DFT results

1. GaAl$_4$BAs$_6$ (space group Cm, monoclinic): LDA electron effective mass 0.12 m_e
2. Sc$_2$In$_2$AlN$_5$ (space group R$\bar{3}$m, rhombohedral), pressurized to 4.5 GPa: r2SCAN lowest optical phonon at the zone centre (negative if imaginary) 100.5 cm⁻¹, mean lattice thermal conductivity at 300 K 10.23 W/(m K), lattice thermal conductivity across the c axis at 300 K 11.54 W/(m K), lattice thermal conductivity along the c axis at 300 K 7.612 W/(m K), mean lattice thermal conductivity at 300 K with a single isotope of each element 10.24 W/(m K)